{"formula": "L12 NbRu3", "case": "lanthanum incorporated on the niobium sublattice (La_Nb), 1 in 8", "xc": "r2SCAN", "remark": "doubtful", "substitution energy [eV]": 2.21}
{"formula": "Sn3PtS8", "sg": "R-3m", "case": "neutral antisite tin on the sulfur sublattice (Sn_S) (next to 1 Pt and 2 Sn), 24-atom cell", "xc": "HSE06+D3(BJ)", "computed widest gap near the Fermi level [eV]": 0.333, "computed gap between filled and empty levels [eV]": 0.333}
{"formula": "(110)-oriented Rh5NiAl4 surface", "sg": "P4/mmm", "case": "4.2 Å film", "xc": "HSE06", "net moment [μB per atom]": 0.25}
{"formula": "Ga7P2As5", "sg": "I-4m2", "case": "bismuth incorporated on the arsenic sublattice (Bi_As) (site 3 of 3), 1 in 10", "xc": "HISS", "computed widest gap near the Fermi level [eV]": 1.661, "computed gap between filled and empty levels [eV]": 1.661}
{"formula": "Ba2TiRuO6", "sg": "P4/mmm", "xc": "PBEsol", "density of states within about 0.4 eV of the Fermi level [states/eV per atom]": 0.358, "largest spin moment on one atom [μB]": 0.000}
{"formula": "MgRuAs", "sg": "P-62m", "case": "neutral arsenic vacancy (V_As) (next to 3 Mg and 6 Ru), 54-atom cell", "xc": "PBEsol", "density of states within about 0.4 eV of the Fermi level [states/eV per atom]": 0.516}
{"formula": "(010)-oriented BaScAuTe3 surface", "sg": "P2_1/m", "case": "13.0 Å film", "xc": "rev-vdW-DF2", "electron affinity [eV]": 3.76}
{"formula": "Bi3Sb3O3AsS5", "sg": "Cm", "case": "far pair", "xc": "r2SCAN+D4", "remark": "doubtful: the cells may differ in a second way, such as a distortion that only some of them made, so their differences needn't come from the stated change", "interaction energy of the pair (negative for attraction) [eV]": 1.057}